According to PBEsol, a (11-20)-oriented Ni$_{4}$Pt$_{3}$ surface [R-3m] (5.3 Å thick film) has a net magnetic moment μ of 0.51 μ_B/atom. According to HSE06, a H-for-O substitution (H$_{\mathrm{O}}$) (6-fold site) in Nb$_{4}$BaO$_{6}$ [P4/mmm] (sublattice concentration 1/24) has an electronic density of states near the Fermi level (within about 0.4 eV) of 0.149 states/eV per atom. At the HSE12 level, a (11-20)-oriented SnIn surface [P-6m2] (9.7 Å thick film) (remark: doubtful: it includes the strain energy of another functional's geometry) shows an E$_{surf}$ of 0.41 J/m2. At the mTASK level, a Mo-for-Mg substitution (Mo$_{\mathrm{Mg}}$) in bridgmanite (magnesium metasilicate) [Pnma] (sublattice concentration 1/8) shows a total spin magnetic moment of the cell of 1.996 Bohr magnetons and a maximum spin magnetic moment on a single atom of 1.908 Bohr magnetons. At the rMS-RPBEl level, a (110) film of Sr4ZnIn (about 8 Å thick) shows a work function of 2.67 eV. According to HSE06@PBE, a (11-20)-oriented MgHgTe$_{2}$ surface [R3m] (9.2 Å thick film) has a calculated band-gap energy of 1.97 eV. At the r²SCAN+rVV10 level, a Ta-for-Nb substitution (Ta$_{\mathrm{Nb}}$) in Ni$_{2}$FeNb [I4/mmm] (sublattice concentration 1/9) shows an electronic density of states near the Fermi level (within about 0.4 eV) of 0.640 states/eV per atom, a spin polarisation of the electronic states near the Fermi level of -40.81 %, a total spin magnetic moment of the cell of 19.94 Bohr magnetons and a maximum spin magnetic moment on a single atom of 2.527 Bohr magnetons. At the PBEsol level, a neutral Al-on-Sn antisite (Al$_{\mathrm{Sn}}$) in SnAlTi$_{2}$ [P4/mmm] (32 atoms per supercell) shows an electronic density of states near the Fermi level (within about 0.4 eV) of 0.791 states/eV per atom. According to PBEsol, a (010)-oriented Hg$_{3}$SeTe$_{2}$ surface [Imm2] (6.8 Å thick film) has an E$_{surf}$ of 0.20 J/m2. At the r2SCAN level, InPd$_{2}$Zr$_{3}$ [P4/mmm] shows an electronic density of states near the Fermi level (within about 0.4 eV) of 0.862 states/eV per atom. At the HISS level, a W-for-Mo substitution (W$_{\mathrm{Mo}}$) (next to 6 S) in VMoS$_{3}$Te [P-6m2] (sublattice concentration 1/6) shows a total spin magnetic moment of the cell of 6.009 Bohr magnetons and a maximum spin magnetic moment on a single atom of 1.257 Bohr magnetons. According to r²SCAN+rVV10, Pd$_{3}$As [P1] has an electronic density of states near the Fermi level (within about 0.4 eV) of 0.411 states/eV per atom.